Computed values

According to DFT (PBE), YGa2 [P6/mmm] has a density of states N(E) averaged over approximately E_F ± 0.2 eV of 0.411 states/eV per atom and a mean Fermi speed of 6.403 10⁵ m/s. At the DFT (PBE) level, Ag (silver) shows a density of states N(E) averaged over approximately E_F ± 0.2 eV of 0.260 states/eV per atom and a mean Fermi speed of 14.34 10⁵ m/s. According to DFT (PBE), TaIrCo2 [P4/mmm] has a density of states N(E) averaged over approximately E_F ± 0.2 eV of 0.787 states/eV per atom and a mean Fermi speed of 3.107 10⁵ m/s. At the WC level, ZrMoN2 [P4/nmm, no. 129] shows a density of states N(E) averaged over approximately E_F ± 0.2 eV of 0.665 states/eV per atom. At the DFT (PBEsol) level, ScCu2Al [Fm-3m] shows a density of states N(E) averaged over approximately E_F ± 0.2 eV of 0.395 states/eV per atom, a mean Fermi speed of 5.635 10⁵ m/s, a G_VRH of 53.17 GPa, a Young's modulus (Voigt–Reuss–Hill average) of 138.7 GPa, an elastic stiffness coefficient c11 of 162.7 GPa and an elastic stiffness coefficient c12 of 95.52 GPa. According to DFT (PBE), TiWC2 [P-6m2, no. 187] (keeping the WMoC2 lattice) has a density of states N(E) averaged over approximately E_F ± 0.2 eV of 0.703 states/eV per atom and a mean Fermi speed of 2.659 10⁵ m/s. At the DFT (PBEsol) level, delta-Al3Ni2 [P-3m1] (at 4 GPa) shows a density of states N(E) averaged over approximately E_F ± 0.2 eV of 0.257 states/eV per atom, an isotropically averaged Drude plasma energy of 5.459 eV, a Drude ħω_p (ab-plane component) of 5.846 eV, an ω_p ∥ c of 4.586 eV, a direction-averaged ρλ of 13.17 10⁻¹⁶ Ω m² and a ρ_0λ within the basal plane of 11.53 10⁻¹⁶ Ω m². At the WC level, Ni2LiSi [Fm-3m, no. 225] shows a density of states N(E) averaged over approximately E_F ± 0.2 eV of 0.577 states/eV per atom and a mean Fermi speed of 5.134 10⁵ m/s. At the optB86b-vdW level, NbTi2CN2 [I4/mmm, no. 139] shows a density of states N(E) averaged over approximately E_F ± 0.2 eV of 0.358 states/eV per atom. According to DFT-LDA, VTa3C2 [P3m1, no. 156] has a density of states N(E) averaged over approximately E_F ± 0.2 eV of 0.342 states/eV per atom. At the r2SCAN meta-GGA level, HfZrC [R3m, no. 160] shows a density of states N(E) averaged over approximately E_F ± 0.2 eV of 0.545 states/eV per atom and a mean Fermi speed of 3.845 10⁵ m/s. According to revPBE, B2 ruthenium monosilicide (remark: doubtful) has a density of states N(E) averaged over approximately E_F ± 0.2 eV of 0.142 states/eV per atom.